| Crystal | Space group | System | Functional | Remark | Result |
|---|---|---|---|---|---|
| In₂O₃ (bixbyite), (111) surface, no adsorbates | - | ligand transfer O* + CF4 → O-CF3* + F*, which hands F to a top In atom (originally bonded to 5 O), 1.78 nm² supercell | r2SCAN+rVV10 | - | fluorine-indium distance in the transition-state geometry, for the bond that forms 2.15 angstrom; carbon-oxygen distance in the transition-state geometry, for the bond that forms 2.06 angstrom; r(C-F) at the TS, bond broken 1.86 angstrom; lower bound on the imaginary frequency of the transition state 343 cm⁻¹ |
| B₂H₆ at bare θ-TaN(0001) with Ta termination | - | coverage 1.12 per nm², reacted: split into BH (on Ta), 3 × H (on Ta) and BH2 (on Ta), 5 B-H bonds opened | r2SCAN+rVV10 | the surface is metastable, as it has a lower form | shortest bond length between an B atom of the adsorbate and an Ta atom of the surface 2.15 angstrom; shortest bond length between an H atom of the adsorbate and an Ta atom of the surface 1.94 angstrom |
| m-HfO₂(010) clad between Mo(110) electrode layers | - | Mo atom (bonded to 2 O at 2.16 to 2.27 Å and 9 Mo at 2.66 to 3.24 Å; bonded to the added O; in the electrode's outer plane) at interstitial O (1.5 Å outside the electrode's outer plane) in a stack | r2SCAN ΔSCF | atoms' shifts narrowly missed their lab check; one small model of the interface | Mo 3d5/2 XPS peak position in binding energy (EF = 0, calibrated to one measured peak) 228.34 eV; Mo 3d binding energy shift with respect to the average peak position within the electrode without the defect 0.21 eV |
| α-quartz SiO₂ | P3₂21, no. 154 | P_Si-C_O associate, net spin moment: 1 μB for charge +2, 2 μB for charge +1, metastable defect configuration for charge +1 | HSE06 hybrid DFT | one charge is never the lowest (negative U); it has rearranged away from the named sites; a lower electronic state was found; the pair isn't bound at some charges; the carrier changes its orbital on the way; one vibration describes it poorly; such barriers missed their lab check, and real ones can be far lower | ΔEb for e⁻ capture (Marcus), initial charge state +2 0.37 eV; classical hole capture barrier at charge +1 from the configuration coordinate diagram 0.85 eV; Marcus-theory energy barrier to hole capture, initial charge +1 0.10 eV |
| polar orthorhombic Hf₀.₅Zr₀.₅O₂ (space group 29) with cation-site Mg at 6.25% and compensating O vacancies on 3.12% of the O sublattice | - | (001) thin film, in-plane biaxial strain +2%, one Hf₁₅Zr₁₅Mg₂O₆₂ quasirandom supercell, homogeneous ferroelectric switching along the polar/spacer layer-exchange path | HSE06 on r2SCAN+rVV10 geometries | not checked against measurements | polarization reversal barrier 28.9 meV per formula unit |
| AlN(101̄0) surface with each top-layer Al capped by one OH and each top-layer N by one H | - | band of the antisymmetric N-C stretch of CH3 bonded to N (3 modes per cell) at the reacting site after the step O-H* + Hf(NMe2)4 → O-Hf(NMe2)3* + HNMe2, 0.9 nm² surface cell | r2SCAN+rVV10 | noisy force constants; the product may have lower forms | Cartesian interatomic force constant along the bond 20.4 eV/Å² |
| ZnO (zinc oxide) | P6₃mc, no. 186 | Na on Zn's site at the perfect basal screw dislocation, Burgers vector 1/3⟨11-20⟩, line along ⟨11-20⟩, core structure: shuffle set, in the middle of a six-membered ring, one defect per 12.9 Å of line | r2SCAN meta-GGA | this method missed its lab check in Si | Eb to the dislocation (q = -1, Eb > 0 attractive) 0.59 eV |
| amorphous Ga-Zn-O with Ga:Zn = 5:1 | - | O atom (neighbours Ga at 1.81 Å (which has 4 O), Ga at 1.91 Å (3 O), Zn at 1.94 Å (4 O); 3.16 Å from the defect) at an O vacancy (charge 0; the missing O was bonded to 3 Ga; nearest metals Ga at 1.6 Å, Ga at 1.6 Å, Ga at 2.9 Å, Zn at 3.7 Å and Ga at 3.7 Å) | r2SCAN ΔSCF | not checked against measurements; a learned potential made the glass | ΔBE(O 1s) relative to the O mean in the defect-free film -0.70 eV |
| Ge-Ge bond breaking by HF in aqueous germanium etching (cluster model GeH₂(GeH₃)-GeH₃) | - | 4 additional explicit water molecules, 1 M etchant, direct pathway without adduct formation | r2SCAN-D4/SMD//B3LYP-D4 | this method missed its lab check; a structure keeps a stray imaginary mode; ωB97M-V's barriers for Ge and SiGe are far above those from measured etch rates | maximum Gibbs energy rise from the reactants or any minimum to a later transition state at 25 °C 147.5 kJ mol⁻¹; log10 of the Eyring rate constant per bond (s⁻¹) at 25 °C and 1 M etchant -13.0 |
| (0001) surface of ruthenium with every fcc hollow occupied by one hydrogen atom | - | N atom (bonded to 2 C and Si; N-C 1.46 to 1.47 Å, N-Si 1.72 Å) of intact adsorbed SiH2(NEt2)2, surface coverage 0.63 nm⁻² | PBEsol ΔSCF on r2SCAN+rVV10 geometries | its lab check passed, but had no case like this; at best metastable, as a reacted form is lower | BE(N 1s) relative to the Fermi edge with single-line experimental calibration 398.19 eV |
| the gas-phase dissociative ionization e⁻ + SeH(NHtBu) → SeH + NHtBu⁺ (rearranged) + 2 e⁻ | - | - | r2SCAN-D4//ωB97X-D3(BJ) | not checked against measurements | 0 K thermochemical threshold energy 7.10 eV |
| single bismuth adatom at a close-packed step of Au(100) | - | - | transition-state theory on RPBE with r2SCAN+rVV10's prefactor | the same calculation in r2SCAN+rVV10 missed its lab check on barriers | step-down hop rate per path at 25 °C 0.00010 s⁻¹; step-down hop rate per path at 100 °C 0.19 s⁻¹; step-down hop rate per path at 250 °C 970 s⁻¹; step-down hop rate per path at 400 °C 110000 s⁻¹ |